Simulation summary

- Nd2Ga2Te in R-3m, (0001) surface: r²SCAN surface energy σ 1.03 J/m²